Computed values

crystal	symmetry	case	theory	remark	result
Zr-Co-In compound Zr3Co2In3	#157	-	GAM	-	near-Fermi-level density of states (DOS, window half-width ≈ 0.4 eV) 0.693 states/eV per atom
hafnium zirconium carbide HfZr2C3	#139	-	DFT (PBEsol)	-	near-Fermi-level density of states (DOS, window half-width ≈ 0.4 eV) 0.152 states/eV per atom
Mg-In-Al compound Mg9In2Al	#123	neutral vacancy on the Mg sublattice (V_Mg) (site 1 of 4), 48-site supercell	DFT (LDA)	-	near-Fermi-level density of states (DOS, window half-width ≈ 0.4 eV) 0.389 states/eV per atom
Ta-Cu-Zn compound TaCu3Zn2	#123	-	r2SCAN+SOC	-	near-Fermi-level density of states (DOS, window half-width ≈ 0.4 eV) 0.393 states/eV per atom
Pd-Al-Bi compound Pd9Al2Bi	#123	-	vdW-DF2	-	near-Fermi-level density of states (DOS, window half-width ≈ 0.4 eV) 0.562 states/eV per atom
Ru-Co-Cu-Al compound Ru2CoCu4Al	#160	Pd-for-Ru substitution (Pd_Ru) (next to 3 Al, 1 Co, 7 Cu and 3 Ru), substitution level 1/8	DFT (PBEsol)	-	near-Fermi-level density of states (DOS, window half-width ≈ 0.4 eV) 0.735 states/eV per atom; spin polarization ratio near the Fermi energy -14.48 %; total spin magnetic moment of the cell 8.822 μ_B; max. atomic spin moment m_s 1.627 μ_B
Pd-Al compound Pd13Al9	#164	Sn-for-Al substitution (Sn_Al) (site 1 of 3), substitution level 1/18	r2SCAN+rVV10	-	near-Fermi-level density of states (DOS, window half-width ≈ 0.4 eV) 0.294 states/eV per atom
vanadium chromium germanide V6CrGe	#200	neutral antisite Ge on the Cr sublattice (Ge_Cr), 32-site supercell	DFT (PBEsol)	-	near-Fermi-level density of states (DOS, window half-width ≈ 0.4 eV) 0.968 states/eV per atom
Ti-Pd-In compound Ti2PdIn	#123	neutral C in an interstitial position (C_i), 32-site supercell	hybrid DFT (HSE06)	-	near-Fermi-level density of states (DOS, window half-width ≈ 0.4 eV) 0.762 states/eV per atom
zirconium copper germanide ZrCuGe	#129	Ag-for-Cu substitution (Ag_Cu), substitution level 1/8	DFT (PBEsol)	-	near-Fermi-level density of states (DOS, window half-width ≈ 0.4 eV) 0.399 states/eV per atom
rubidium vanadium selenide RbVSe2	#70	-	DFT (r2SCAN)	-	near-Fermi-level density of states (DOS, window half-width ≈ 0.4 eV) 0.409 states/eV per atom; spin polarization ratio near the Fermi energy 87.26 %; max. atomic spin moment m_s 1.898 μ_B
TiNb2Al9	Fmmm	neutral Nb vacancy, 36-atom cell	DFT (r2SCAN)	-	near-Fermi-level density of states (DOS, window half-width ≈ 0.4 eV) 0.302 states/eV per atom
titanium nickel silicide TiNiSi4	#12	-	DFT (LDA)	-	near-Fermi-level density of states (DOS, window half-width ≈ 0.4 eV) 0.356 states/eV per atom
yttrium gallium tin germanide Y2GaSnGe	#11	neutral vacancy on the Y sublattice (V_Y), 30-site supercell	SOGGA	-	near-Fermi-level density of states (DOS, window half-width ≈ 0.4 eV) 0.584 states/eV per atom
Co-Ag-Cu compound Co2AgCu2	#156	Zn-for-Co substitution (Zn_Co) (site 4 of 4), 25% Zn doping	hybrid DFT (HSE06)	-	near-Fermi-level density of states (DOS, window half-width ≈ 0.4 eV) 0.288 states/eV per atom; spin polarization ratio near the Fermi energy -22.65 %; total spin magnetic moment of the cell 5.961 μ_B; max. atomic spin moment m_s 2.158 μ_B
Zr3Co2Ga4	P-6	Ir substituting for Co (next to 3 Ga and 6 Zr), 1 in 6	hybrid DFT (HSE06)	-	near-Fermi-level density of states (DOS, window half-width ≈ 0.4 eV) 0.339 states/eV per atom
Pt5S4Se3Te3	P3m1	neutral Se-on-Pt antisite (site 1 of 5), 45-atom cell	HSE06+D3(BJ)	doubtful: the average over energy may be far from the value at the Fermi level itself, and can even change the other way	near-Fermi-level density of states (DOS, window half-width ≈ 0.4 eV) 0.153 states/eV per atom
Ti-Ta-W-Co compound TiTaW2Co12	#38	-	DFT (r2SCAN)	-	near-Fermi-level density of states (DOS, window half-width ≈ 0.4 eV) 0.769 states/eV per atom
strontium titanium iron oxide Sr3TiFe2O9	#164	Ni-for-Fe substitution (Ni_Fe), substitution level 1/6	r2SCAN-L	-	near-Fermi-level density of states (DOS, window half-width ≈ 0.4 eV) 0.180 states/eV per atom; spin polarization ratio near the Fermi energy -5.54 %; total spin magnetic moment of the cell 19.9 μ_B; max. atomic spin moment m_s 3.017 μ_B
Ca4Ag3Bi8	P-4m2	-	BEEF-vdW	-	near-Fermi-level density of states (DOS, window half-width ≈ 0.4 eV) 0.576 states/eV per atom
TiPd2Zn	I4/mmm	Cd substituting for Zn, 11.1% Cd	DFT (PBEsol)	doubtful: the average over energy may be far from the value at the Fermi level itself, and can even change the other way	near-Fermi-level density of states (DOS, window half-width ≈ 0.4 eV) 0.716 states/eV per atom
V3Al	Pm-3n	Sn substituting for Al, 1 in 8	HSE12s	-	near-Fermi-level density of states (DOS, window half-width ≈ 0.4 eV) 0.992 states/eV per atom
HfTi3VN5	Cm	neutral H interstitial, 30-atom cell	DFT (r2SCAN)	doubtful: a missing or small moment may come from starting with too little spin, or none	near-Fermi-level density of states (DOS, window half-width ≈ 0.4 eV) 0.382 states/eV per atom
iridium zinc silicide Ir4Zn3Si	#139	neutral O in an interstitial position (O_i), 32-site supercell	DFT (PBEsol)	-	near-Fermi-level density of states (DOS, window half-width ≈ 0.4 eV) 0.343 states/eV per atom
hexagonal antiperovskite NaBa3N	-	-	WC	-	near-Fermi-level density of states (DOS, window half-width ≈ 0.4 eV) 0.828 states/eV per atom
Hf2ZrSe2Te4	#156	-	DFT (r2SCAN)	-	near-Fermi-level density of states (DOS, window half-width ≈ 0.4 eV) 0.165 states/eV per atom
titanium molybdenum sulfide TiMo3S8	#25	neutral O in an interstitial position (O_i), 24-site supercell	DFT (LDA)	-	near-Fermi-level density of states (DOS, window half-width ≈ 0.4 eV) 0.237 states/eV per atom
magnesium vanadium phosphide MgV6P4	#187	Sb-for-P substitution (Sb_P) (6-fold site), substitution level 1/12	DFT (PBEsol)	-	near-Fermi-level density of states (DOS, window half-width ≈ 0.4 eV) 0.810 states/eV per atom
vanadium zinc nitride V2ZnN	#166	-	LDA (VWN)	-	near-Fermi-level density of states (DOS, window half-width ≈ 0.4 eV) 0.707 states/eV per atom
indium bismuth oxide In2BiO5	#15	N-for-O substitution (N_O) (next to 2 Bi and 2 In), substitution level 1/20	DFT (PBEsol)	doubtful: the average over energy may be far from the value at the Fermi level itself, and can even change the other way	near-Fermi-level density of states (DOS, window half-width ≈ 0.4 eV) 0.170 states/eV per atom
SnSi3C2Ge2	Fmm2	neutral Li interstitial, 32-atom cell	rev-vdW-DF2	doubtful: the cells may differ in a second way, such as a distortion that only some of them made, so their differences needn't come from the stated change	near-Fermi-level density of states (DOS, window half-width ≈ 0.4 eV) 0.228 states/eV per atom
barium niobium oxide Ba3Nb2O7	#139	Ta-for-Nb substitution (Ta_Nb), substitution level 1/4	r2SCAN+rVV10	-	near-Fermi-level density of states (DOS, window half-width ≈ 0.4 eV) 0.253 states/eV per atom